Computed values

Calculations on BaPd2AsP (space group I4/mmm) with DFT-r2SCAN yield a plasma frequency of 4.28 eV, a r.m.s. Fermi speed of 6.54 ×10⁵ m/s, a product of resistivity and mean free path of 18.5 ×10⁻¹⁶ Ω m², a minimum plasma frequency of 2.58 eV, a largest intraband plasma frequency of 4.91 eV and a ρλ product along the best axis of 14.2 ×10⁻¹⁶ Ω m².

Calculations on MnNi14Ge (space group P4/mmm) with DFT-r2SCAN yield a plasma frequency of 4.36 eV, a r.m.s. Fermi speed of 2.56 ×10⁵ m/s, a product of resistivity and mean free path of 10.1 ×10⁻¹⁶ Ω m², a minimum plasma frequency of 4.32 eV, a largest intraband plasma frequency of 4.37 eV and a ρλ product along the best axis of 9.75 ×10⁻¹⁶ Ω m².

With DFT-r2SCAN, we obtain for Pd9In2Te (space group P4/mmm) a plasma frequency of 2.81 eV, a r.m.s. Fermi speed of 3.25 ×10⁵ m/s, a product of resistivity and mean free path of 24.7 ×10⁻¹⁶ Ω m², a minimum plasma frequency of 2.37 eV, a largest intraband plasma frequency of 3.00 eV and a ρλ product along the best axis of 21.4 ×10⁻¹⁶ Ω m².

Calculations on TiRhIrGe (space group I-4m2) with DFT-r2SCAN yield a plasma frequency of 2.58 eV, a r.m.s. Fermi speed of 4.59 ×10⁵ m/s, a product of resistivity and mean free path of 39.7 ×10⁻¹⁶ Ω m², a minimum plasma frequency of 1.80 eV, a largest intraband plasma frequency of 3.68 eV and a ρλ product along the best axis of 21.0 ×10⁻¹⁶ Ω m².

Calculations on La2Pd3Cu2 (space group Cmcm) with DFT-r2SCAN yield a plasma frequency of 2.97 eV, a r.m.s. Fermi speed of 4.15 ×10⁵ m/s, a product of resistivity and mean free path of 24.0 ×10⁻¹⁶ Ω m², a minimum plasma frequency of 2.52 eV, a largest intraband plasma frequency of 3.34 eV and a ρλ product along the best axis of 19.3 ×10⁻¹⁶ Ω m².

With DFT-r2SCAN, we obtain for Cu2NiTi3S8 (space group R-3m) a plasma frequency of 0.71 eV, a r.m.s. Fermi speed of 2.24 ×10⁵ m/s, a product of resistivity and mean free path of 236 ×10⁻¹⁶ Ω m², a minimum plasma frequency of 0.70 eV, a largest intraband plasma frequency of 0.73 eV and a ρλ product along the best axis of 211 ×10⁻¹⁶ Ω m².

Calculations on Sc4Au3Ga (space group R-3m) with DFT-r2SCAN yield a plasma frequency of 4.38 eV, a r.m.s. Fermi speed of 4.87 ×10⁵ m/s, a product of resistivity and mean free path of 13.1 ×10⁻¹⁶ Ω m², a minimum plasma frequency of 3.81 eV, a largest intraband plasma frequency of 4.64 eV and a ρλ product along the best axis of 11.8 ×10⁻¹⁶ Ω m².

With r2SCAN+U, we obtain for BaEu2Mn2O7 (space group Cmcm) a plasma frequency of 1.41 eV, a r.m.s. Fermi speed of 1.13 ×10⁵ m/s, a product of resistivity and mean free path of 45.6 ×10⁻¹⁶ Ω m², a minimum plasma frequency of 0.86 eV, a largest intraband plasma frequency of 1.63 eV and a ρλ product along the best axis of 37.3 ×10⁻¹⁶ Ω m².

Calculations on Ca5YTe6 (space group C2/m) with r2SCAN+rVV10 yield a plasma frequency of 2.55 eV, a r.m.s. Fermi speed of 5.72 ×10⁵ m/s, a product of resistivity and mean free path of 44.1 ×10⁻¹⁶ Ω m², a minimum plasma frequency of 2.44 eV, a largest intraband plasma frequency of 2.68 eV and a ρλ product along the best axis of 39.9 ×10⁻¹⁶ Ω m².

Calculations on CaRuIrSi2 (space group I-4m2) with DFT-r2SCAN yield a plasma frequency of 3.95 eV, a r.m.s. Fermi speed of 4.44 ×10⁵ m/s, a product of resistivity and mean free path of 15.2 ×10⁻¹⁶ Ω m², a minimum plasma frequency of 3.69 eV, a largest intraband plasma frequency of 4.42 eV and a ρλ product along the best axis of 11.7 ×10⁻¹⁶ Ω m².

With DFT-r2SCAN, we obtain for CaPd3In2 (space group P63/mmc) a plasma frequency of 5.58 eV, a r.m.s. Fermi speed of 7.85 ×10⁵ m/s, a product of resistivity and mean free path of 13.1 ×10⁻¹⁶ Ω m², a minimum plasma frequency of 4.61 eV, a largest intraband plasma frequency of 6.00 eV and a ρλ product along the best axis of 10.9 ×10⁻¹⁶ Ω m².

Calculations on Sc4AsP3 (space group Cmmm) with DFT-r2SCAN yield a plasma frequency of 2.43 eV, a r.m.s. Fermi speed of 6.48 ×10⁵ m/s, a product of resistivity and mean free path of 55.7 ×10⁻¹⁶ Ω m², a minimum plasma frequency of 2.33 eV, a largest intraband plasma frequency of 2.63 eV and a ρλ product along the best axis of 48.9 ×10⁻¹⁶ Ω m².

With r2SCAN+rVV10, we obtain for Ba4Pd (space group I4/mmm) a plasma frequency of 1.99 eV, a r.m.s. Fermi speed of 3.69 ×10⁵ m/s, a product of resistivity and mean free path of 48.1 ×10⁻¹⁶ Ω m², a minimum plasma frequency of 1.79 eV, a largest intraband plasma frequency of 2.34 eV and a ρλ product along the best axis of 34.2 ×10⁻¹⁶ Ω m².

With DFT-r2SCAN, we obtain for Ca3Ni2Ga4 (space group C2/m) a plasma frequency of 3.66 eV, a r.m.s. Fermi speed of 4.45 ×10⁵ m/s, a product of resistivity and mean free path of 18.5 ×10⁻¹⁶ Ω m², a minimum plasma frequency of 2.21 eV, a largest intraband plasma frequency of 4.34 eV and a ρλ product along the best axis of 14.0 ×10⁻¹⁶ Ω m².

With r2SCAN+rVV10, we obtain for Sr3Hg2Sb4 (space group C2/m) a plasma frequency of 1.23 eV, a r.m.s. Fermi speed of 3.72 ×10⁵ m/s, a product of resistivity and mean free path of 131 ×10⁻¹⁶ Ω m², a minimum plasma frequency of 0.66 eV, a largest intraband plasma frequency of 1.54 eV and a ρλ product along the best axis of 89.5 ×10⁻¹⁶ Ω m².

With DFT-r2SCAN, we obtain for Fe5NiSi2 (space group P-4m2) a plasma frequency of 5.53 eV, a r.m.s. Fermi speed of 4.68 ×10⁵ m/s, a product of resistivity and mean free path of 9.57 ×10⁻¹⁶ Ω m², a minimum plasma frequency of 5.34 eV, a largest intraband plasma frequency of 5.63 eV and a ρλ product along the best axis of 9.54 ×10⁻¹⁶ Ω m².